Computed values

Calculations on the W primary knock-on atom (PKA) in WSe2 (2H polytype, bonded to 6 Se, 150-atom cell at 0 K, at r2SCAN+rVV10's lattice, kicked along [-0.32 1 -0.68 -0.47], 16° from pointing at a bonded neighbour, on a line that passes 0.7 Å from the Se atom 2.4 Å ahead) with r2SCAN molecular dynamics yield a max. KE of any other atom (E_PKA = 6.91 eV) of 2.7 eV, a max. KE of any other atom (E_PKA = 9.95 eV) of 4.2 eV, a max. KE of any other atom (E_PKA = 14.3 eV) of 6.6 eV, a max. KE of any other atom (E_PKA = 17.2 eV) of 8.2 eV, a max. KE of any other atom (E_PKA = 20.6 eV) of 10.1 eV and a max. KE of any other atom (E_PKA = 24.8 eV) of 12.5 eV.